Task: estimate the LDA result for Fe3Pt2Ni5 [C2/m] (+1.5% biaxial strain in the (001) plane).
Answer: total magnetic moment per atom 1.2 Bohr magnetons per atom

Q: What does SCAN give for TiOF [R-3m] (-0.5% biaxial strain in the (0001) plane)?
A: The total magnetic moment per atom is 0.3 Bohr magnetons per atom.